Calculated properties

compound; symmetry; case; theory; remark; substitution energy [eV]
tetragonal La2Pt3Si4V; P-4m2; Zn_{Si} (site 2 of 3), 1-in-16 replacement; HSE06 hybrid DFT; -; 0.7
Nb4AsP3; Cm; Te substituting for As (site 1 of 2), 1 in 4; r2SCAN+SOC; doubtful: it includes the strain energy of another functional's geometry; 1.5
Hg3As2Cl2; P-1; Se substituting for Cl, 1 in 10; DFT-LDA; doubtful: it includes the strain energy of another functional's geometry; 1.2
triclinic Cd3Ga2HfO8; P1; Al_{Cd} (site 3 of 3), 1-in-6 replacement; HSE06 hybrid DFT; -; -4.0
monoclinic AlLaNi; P21/c; Cd_{Al}, 1-in-8 replacement; PET-OMat-S (machine-learned potential); -; 0.8
tetragonal BrInO4Sb2; P4/mmm; I_{Br}, 1-in-4 replacement; r2SCAN meta-GGA; -; 0.7
Rh2CuAl8; C2/m; Ge substituting for Al (13-fold site), 1 in 24; DFT (PBEsol); -; 0.3
PdSe6WZr; -; Cl_{Se} (site 4 of 6) in a sheet, 1-in-18 replacement; PET-OMat-S (machine-learned potential); -; 0.0
cubic GaMn2Ta; Fm-3m; Nb_{Ta}, 1-in-8 replacement; SCAN+rVV10; doubtful: it includes the strain energy of another functional's geometry; -0.1
Heusler Co2MnSi; Fm-3m; Be_{Co}, 1-in-16 replacement; r2SCAN meta-GGA; -; 1.0
PtPdSi; Pnma; Au substituting for Pd, 1 in 8; PET-OMat-S (machine-learned potential); -; 1.1
orthorhombic Co2FeSb2Sc; Pmn21; Ru_{Fe}, 1-in-4 replacement; DFT (PBEsol); -; 0.2
Ti3Sn; Pm-3m; Mg substituting for Ti, 1 in 24; r2SCAN meta-GGA; -; 0.4
orthorhombic AlC2Nb4; Cmcm; Cd_{Al}, 1-in-4 replacement; DFT (PBEsol); doubtful: it relaxed to a cell whose proportions differ from the given one's by over 8%; 1.4
hexagonal CaCo3Ga2; P6/mmm; Sr_{Ca}, 1-in-6 replacement; SOGGA; doubtful: it includes the strain energy of another functional's geometry; 0.5
tetragonal Cu2Sc3Zn; P4/mmm; Hg_{Zn}, 1-in-4 replacement; r2SCAN meta-GGA; -; -0.2
rhombohedral CMnN2; R-3m; O_{N}, 1-in-16 replacement; DFT (PBEsol); -; -0.5
orthorhombic B4O7Sr; Pmn21; Ge_{B} (site 2 of 2), 1-in-16 replacement; r2SCAN+rVV10; doubtful: the cell isn't fully relaxed; 6.0
OsSi; Pm-3m; Cu substituting for Os, 1 in 16; vdW-DF2; doubtful: it includes the strain energy of another functional's geometry; 1.8
tetragonal Co3ScTi2; P4/mmm; Ir_{Co} (13-fold site), 1-in-12 replacement; MACE-MPA-0 (machine-learned potential); -; -1.2
MgIrNiGa; F-43m; Co substituting for Ni, 1 in 8; r2SCAN meta-GGA; -; 0.4
scrutinyite (O2Pb); -; F_{O}, 1-in-16 replacement; DFT-LDA; doubtful: it includes the strain energy of another functional's geometry; -1.9
orthorhombic CaCuLaPd; Amm2; Ba_{La}, 1-in-6 replacement; r2SCAN meta-GGA; -; 0.7
monoclinic Nb5V; C2/m; Mo_{Nb} (site 3 of 3), 1-in-20 replacement; MS-PBEl; doubtful: it includes the strain energy of another functional's geometry; -0.3